DFT results

Formula & Case & Theory & Remark & q(E$_F$ = E$_{VBM}$), GaN [e] & Stable defect charge state at E$_F$ = E$_C$ of GaN [e] \\
\hline
interstitial O near the interface of Al2O3 on GaN(0001) & 5.9 Å into the GaN from interface 1, the Ga face, (0001), of GaN against Al2O3, bonded to 4 Ga at charge +2, bonded to 3 Ga + 1 N at charge 0 & TASK & one site in one model; shallow levels aren't counted; includes a wider rearrangement of the stack; the defect moves or rebonds away from this site & 2 & 0.00 \\
substitutional Ge at the Ga dangling-bond site (three N neighbours) near the interface between SiO$_2$ and the polar faces of GaN & SiO$_2$/GaN interface 1, gallium-polar (0001) orientation of the GaN, 0.6 Å into the GaN & HISS & one site in one model; shallow levels aren't counted; the defect moves or rebonds away from this site; the carrier is trapped on other atoms nearby & 2 & -1 \\